r²SCAN predicts that hexagonal SmZnGe (P6_3/mmc) has a shear modulus of 60 GPa and a Young's modulus of 146 GPa.
r²SCAN predicts that Sc4Te4Se (I4/m) has a shear modulus of 36 GPa and a Young's modulus of 89 GPa.
r2SCAN+D4 gives TiS3 (P21/m) a shear modulus of 26 GPa and a Young's modulus of 64 GPa.
r²SCAN gives chalcopyrite copper aluminum ditelluride a shear modulus of 27 GPa and a Young's modulus of 70 GPa.
r²SCAN predicts that epsilon-Ti2N (P42/mnm) has a shear modulus of 123 GPa and a Young's modulus of 309 GPa.
r²SCAN predicts that orthorhombic WRh2 (Pnma) has a shear modulus of 150 GPa and a Young's modulus of 387 GPa.
r²SCAN predicts that orthorhombic TlCuZrTe3 (Cmcm) has a shear modulus of 16 GPa and a Young's modulus of 42 GPa.
r²SCAN gives monoclinic Ba2Sr(BO3)2 (C2/m) a shear modulus of 34 GPa and a Young's modulus of 90 GPa.
r²SCAN predicts that orthorhombic La2SnO5 (Pnma) has a shear modulus of 52 GPa and a Young's modulus of 138 GPa.
r²SCAN predicts that tetragonal Sc2Zr3Ge4 (P4_12_12) has a shear modulus of 66 GPa and a Young's modulus of 166 GPa.
r²SCAN gives tetragonal Zr2Pd3Cu (P4mm) a shear modulus of 59 GPa and a Young's modulus of 158 GPa.
r2SCAN+rVV10 predicts that tetragonal ordered HgGe0.5Si0.5As2 (I-4) has a shear modulus of 33 GPa and a Young's modulus of 84 GPa.